{"formula": "AgCu intermetallic", "sg": "P4/mmm", "case": "ε_[100] = -2%, uniaxial", "xc": "EAM (force field)", "volume per atom [Å³ per atom]": 14.5}
{"formula": "yttrium scandium oxide Y3ScO6", "sg": "R3", "case": "ε_[0001] = -0.8%, uniaxial", "xc": "PET-OMAD-S (machine-learned potential)", "volume per atom [Å³ per atom]": 13.4}
{"formula": "hafnium niobium cobalt silicide HfNbCoSi2", "sg": "C2/m", "xc": "PET-OMat-S (machine-learned potential)", "bulk modulus B [GPa]": 181}
{"formula": "W3Nb3Pt2 intermetallic", "sg": "Pmm2", "xc": "DFT-r2SCAN", "θD^el [K]": 339.7}
{"formula": "La2PtNi3 intermetallic", "sg": "R-3m", "xc": "MACE-MPA-0 (machine-learned potential)", "bulk modulus B [GPa]": 104}
{"formula": "Nb4AlSn intermetallic", "sg": "I422", "xc": "DFT (LDA)", "electronic density of states near the Fermi level (within about 0.2 eV) [states/eV per atom]": 0.876}
{"formula": "Pt2GeSi", "sg": "Pmc21", "xc": "revTPSS", "electronic density of states near the Fermi level (within about 0.2 eV) [states/eV per atom]": 0.245}
{"formula": "hafnium zirconium platinum antimonide Hf3Zr3PtSb2", "sg": "P-62m", "xc": "rMS-RPBEl", "calculated bandgap [eV]": 0.00}
{"formula": "LaNi2Si2N", "sg": "P4/mmm", "xc": "MACE-MPA-0 (machine-learned potential)", "bulk modulus B [GPa]": 147}
{"formula": "cerium ruthenium antimonide CeRu2Sb2", "sg": "I4/mmm", "xc": "PET-OMat-S (machine-learned potential)", "remark": "without LO-TO splitting", "highest phonon wavenumber at q = 0 (without LO–TO splitting) [cm⁻¹]": 248}
{"formula": "thallium lithium zinc sulfide TlLiZnS2", "sg": "I-4m2", "xc": "SCAN+rVV10", "volume per atom [Å³ per atom]": 20.2}
{"formula": "sodium copper bromide Na4CuBr5", "sg": "R3m", "xc": "DFT-HSE06", "density ρ [g cm⁻³]": 2.833, "mean nearest-neighbor separation [Å]": 2.723, "lattice constant a [Å]": 4.455, "unit cell dimension c [Å]": 56.80, "average nearest-neighbor distance at the 4-coordinate Na site [Å]": 2.813}